Calculated properties

HSE06 ΔSCF on r2SCAN+rVV10 geometries run on a-SiO2 with OH coverage of 4.1 nm⁻², Ge atom (in GeI2; bonded to 2 I, and to 2 O of the surface) of the adsorbed product of the step O-H* + O-GeI3* → (O)2GeI2* + HI (earlier: GeI4 binds at O-H and loses I as HI), coverage 0.69 per nm² (remark: not checked against measurements; one small patch, and a learned potential made the glass; the surface is metastable, as it has a lower form; a 3p hole stands in for the 3d one; the product may have lower forms) finished: core-level Ge 3d5/2 binding-energy shift (relative to Ge bonded to 4 I in gaseous GeI4) = 0.26 eV